First-principles data

DFT-r2SCAN predicts that Y2Ag3ScS6 (yttrium silver scandium sulfide) (space group C2/m, No. 12) has a distance to the next valence band of 0.24 eV. DFT-r2SCAN predicts that Zr2ON2 (space group C2, No. 5) has a distance to the next valence band of 0.03 eV. r2SCAN+rVV10 predicts that Ba3SrPo4 (space group Cmmm) has a distance to the next valence band of 0.00 eV. r2SCAN+rVV10 predicts that CaY2Te4 (calcium yttrium telluride) (space group P2/m, No. 10) has a distance to the next valence band of 0.00 eV. r2SCAN+rVV10 gives CdHCl3 (space group P21/m, No. 11) a distance to the next valence band of 0.04 eV. r2SCAN+rVV10 predicts that ThTlTe2Br (space group P21/m, No. 11) has a distance to the next valence band of 0.09 eV. DFT-r2SCAN predicts that Cs2PdC2O6 (space group C2/m, No. 12) has a distance to the next valence band of 0.45 eV. r2SCAN+rVV10 predicts that Rb2NaYCl6 (space group P21/c) has a distance to the next valence band of 0.00 eV. DFT-r2SCAN predicts that PrAlH6 (praseodymium aluminum hydride) (space group R-3m, No. 166) has a distance to the next valence band of 0.11 eV. DFT-r2SCAN gives ZnBeSe2 (zinc beryllium selenide) (space group I-42d, No. 122) a distance to the next valence band of 0.00 eV. DFT-r2SCAN predicts that KIO4 (space group I41/a) has a distance to the next valence band of 0.00 eV. DFT-r2SCAN gives Tb3NS3 (space group Pnma, No. 62) a distance to the next valence band of 0.00 eV.